Calculated properties

When a small hole polaron in triclinic Zr2ON2 (space group P1) is calculated with DFT-r2SCAN (remark: no self-trapped carrier was found), the self-trapping energy is 0.00 eV.
When a self-trapped electron in TlAlGeS3 (space group P21/m) is calculated with DFT-r2SCAN (remark: no self-trapped carrier was found), the self-trapping energy is 0.00 eV.